First-principles data

We ran DFT-PBEsol on HgInAsS (R3m) and found that its formation energy per atom is -0.21 eV/atom. When In8Al (I4/mmm) is calculated with rev-vdW-DF2 (remark: doubtful: it includes the strain energy of another functional's geometry), the formation energy per atom is 0.06 eV/atom.